We ran ωB97M-V/C-PCM//B3LYP-D4 on Si–Cl cleavage of Si(OH)3-Cl by F⁻ (in water) (1 M etchant, 3 more waters treated explicitly, associative channel) (remark: this method missed its lab check) and found that its maximum Gibbs energy rise from the reactants or any minimum to a later transition state at 25 °C is 22.3 kJ/mol and its log10 of the per-bond transition state theory rate in s⁻¹ at 25 °C in 1 M etchant is 8.9.

We ran rev-vdW-DF2 with HSE06 band edges on F(O) in monoclinic HfO2 (at the 4e position with 3 Hf and 1 O nearest neighbours, average bond length 2.19 Å, with elemental reservoirs) (remark: not checked against measurements) and found that its energy of defect formation with the Fermi level at the gap centre is -0.59 eV and its equilibrium charge state for a mid-gap Fermi level is 1 e.